DFT results

## FeO6Rh3 (R3)
r2SCAN results
largest atom-resolved magnetic moment: 3.77 μ_B
μ_0M_s: 0.00 T
energetic preference for ferromagnetism over the lowest-lying alternative ordering: -7.5 meV per magnetic atom

## Ca2NbMoO6 (P21/c), (11-2) surface
r2SCAN results
γ_surf: 1.44 J/m²

## As4TeO13 (Imma)
r2SCAN results
mass per unit volume: 3.41 g/cc
energy above the convex hull of competing phases: 98 meV per atom
cohesive energy E_c: 3.83 eV/atom

## BePN2 (Aea2)
r2SCAN results
bulk modulus B: 182 GPa